Calculated properties

Calculations on an O atom (bonded to 1 In and 3 Zn; 3.67 Å from the defect) at interstitial H (charge -1; as a hydroxyl; nearest metals In at 2.5 Å, Ga at 2.5 Å, Ga at 2.6 Å, Zn at 2.6 Å and In at 3.1 Å) in low-density amorphous InGaZnO4 (5.53 g/cm³) with HSE06 on r2SCAN geometries (remark: such values missed their lab check; a learned potential made the glass; metals trap two of the electrons, and in HSE06 such forms are almost never as stable as charge +1; includes a lasting rearrangement of the glass) yield a ¹⁷O NMR quadrupolar coupling parameter C_Q of 2.87 MHz.